tetragonal Ga2PoSe4 [I4/m] | revTPSS (remark: doubtful: it includes the strain energy of another functional's geometry) | formation energy from the elements: -0.48 eV per atom
Ni5Al3 [Cmmm] | PET-OMat-S (machine-learned potential) | formation energy from the elements: -0.57 eV per atom
Ni3Cu4 [R3m] | PET-OMat-S (machine-learned potential) | formation energy from the elements: 0.01 eV per atom
Ca2NCl [P63/mmc] | HSE06 | formation energy from the elements: -1.61 eV per atom
orthorhombic AuGaSc [Pnma] | PBEsol | formation energy from the elements: -0.79 eV per atom
monoclinic HfS2SnTe2 [P2/m] | r2SCAN+rVV10 (remark: doubtful: it includes the strain energy of another functional's geometry) | formation energy from the elements: -0.80 eV per atom
trigonal AlCo2Si2 [P-3m1] | LDA (remark: doubtful: it includes the strain energy of another functional's geometry) | formation energy from the elements: -0.67 eV per atom
tetragonal Ru4Sn6Y [I-42m] | PBEsol | formation energy from the elements: -0.35 eV per atom
tetragonal ordered Pd4Se0.5S0.5 [P-4] | PET-MAD-S 1.6 (machine-learned potential) | formation energy from the elements: -0.21 eV per atom
hexagonal In2LaPd3 [P63/mmc] | PBEsol | formation energy from the elements: -0.70 eV per atom
triclinic GeO14Sc4Si3 [P1] | PBEsol | formation energy from the elements: -3.10 eV per atom
bixbyite In2O3 [Ia-3] | SCAN+rVV10 (remark: doubtful: it includes the strain energy of another functional's geometry) | formation energy from the elements: -1.91 eV per atom [experimental value: formation enthalpy -930.9 kJ/mol (298 K)]
hexagonal B6Sc2Ti [P6/mmm] | TM (remark: doubtful: it includes the strain energy of another functional's geometry) | formation energy from the elements: -0.96 eV per atom
tetragonal Ga2Pt4Sr [P42/mnm] | r2SCAN+SOC (remark: doubtful: it includes the strain energy of another functional's geometry) | formation energy from the elements: -0.77 eV per atom
triclinic CdCu2Ga2S6Zn [P1] | LDA (remark: doubtful: it includes the strain energy of another functional's geometry) | formation energy from the elements: -0.68 eV per atom
monoclinic Fe2P4RhRu [Pm] | MACE-MPA-0 (machine-learned potential) | formation energy from the elements: -0.58 eV per atom
monoclinic I6LuSb [C2] | LDA (remark: doubtful: it includes the strain energy of another functional's geometry) | formation energy from the elements: -1.18 eV per atom
SrYAuSe3 [Cmcm] | r2SCAN | formation energy from the elements: -1.70 eV per atom
hexagonal C2InSiZr4 [P-6m2] | TM (remark: doubtful: it includes the strain energy of another functional's geometry) | formation energy from the elements: -0.85 eV per atom
tetragonal ordered Ge0.5Sn0.5O2 [I41md] | WC | formation energy from the elements: -1.58 eV per atom
hexagonal InPdTi [P-62m] | LAK (remark: doubtful: it includes the strain energy of another functional's geometry) | formation energy from the elements: -0.34 eV per atom
tetragonal Bi2HfMgPt2 [I-42d] | HSE06 (remark: doubtful: it includes the strain energy of another functional's geometry) | formation energy from the elements: -0.81 eV per atom
tetragonal AlPb2Ti5 [I4/mcm] | PBEsol | formation energy from the elements: -0.21 eV per atom
ScHfIr2 [P4/mmm] | vdW-DF-cx (remark: doubtful: it includes the strain energy of another functional's geometry) | formation energy from the elements: -0.99 eV per atom